{"compound": "CdCr₂PaO₈", "space_group": "I4̄m2", "method": "r2SCAN+U", "minimum chromium–oxygen bond distance d_min [Å]": 1.70, "minimum protactinium–oxygen bond distance d_min [Å]": 2.18, "minimum cadmium–oxygen bond distance d_min [Å]": 2.29}
{"compound": "TiMo2Ga", "space_group": "Ama2", "method": "r²SCAN", "minimum titanium–molybdenum bond distance d_min [Å]": 2.45, "Mo–Mo nearest-neighbor distance [Å]": 2.50, "minimum titanium–gallium bond distance d_min [Å]": 2.74}
{"compound": "C₁₂H₁₂BIN₈Pb", "space_group": "P1̄", "method": "r2SCAN+rVV10", "minimum carbon–hydrogen bond distance d_min [Å]": 1.08, "minimum carbon–nitrogen bond distance d_min [Å]": 1.32, "minimum boron–nitrogen bond distance d_min [Å]": 1.53, "minimum lead–nitrogen bond distance d_min [Å]": 2.40, "minimum hydrogen–iodine bond distance d_min [Å]": 3.02}
{"compound": "Co₃Ni₂Rh", "space_group": "Fddd", "method": "r²SCAN", "Ni–Ni nearest-neighbor distance [Å]": 2.45, "minimum cobalt–nickel bond distance d_min [Å]": 2.49, "Co–Co nearest-neighbor distance [Å]": 2.50, "minimum cobalt–rhodium bond distance d_min [Å]": 2.50}
{"compound": "Sr₅Pb₃ZnO₁₂", "space_group": "P6̄2m", "method": "r²SCAN", "minimum zinc–oxygen bond distance d_min [Å]": 1.85, "minimum lead–oxygen bond distance d_min [Å]": 2.10, "minimum strontium–oxygen bond distance d_min [Å]": 2.39}
{"compound": "WRhZn", "space_group": "P4/nmm", "method": "r²SCAN", "minimum rhodium–zinc bond distance d_min [Å]": 2.62, "minimum tungsten–rhodium bond distance d_min [Å]": 2.68}
{"compound": "YNbSi", "space_group": "P4/nmm", "method": "r²SCAN", "minimum niobium–silicon bond distance d_min [Å]": 2.72, "minimum yttrium–silicon bond distance d_min [Å]": 2.97}
{"compound": "YbRu₂O₆", "space_group": "P3̄1m", "method": "r²SCAN", "minimum ruthenium–oxygen bond distance d_min [Å]": 1.97, "minimum ytterbium–oxygen bond distance d_min [Å]": 2.25}
{"compound": "BaCeCuSe₂S", "space_group": "Cmcm", "method": "r2SCAN+rVV10", "minimum copper–sulfur bond distance d_min [Å]": 2.46, "minimum copper–selenium bond distance d_min [Å]": 2.46, "minimum cerium–sulfur bond distance d_min [Å]": 2.81, "minimum barium–sulfur bond distance d_min [Å]": 3.18}
{"compound": "Sr2Mg3Pd2", "space_group": "C2/m", "method": "r²SCAN", "minimum magnesium–palladium bond distance d_min [Å]": 2.77, "minimum strontium–palladium bond distance d_min [Å]": 3.16}
{"compound": "MnP2O7", "space_group": "P21", "method": "r2SCAN+U", "minimum phosphorus–oxygen bond distance d_min [Å]": 1.51, "minimum manganese–oxygen bond distance d_min [Å]": 1.87}
{"compound": "SrYTe₂", "space_group": "R3̄m", "method": "r2SCAN+rVV10", "minimum yttrium–tellurium bond distance d_min [Å]": 3.11, "minimum strontium–tellurium bond distance d_min [Å]": 3.26}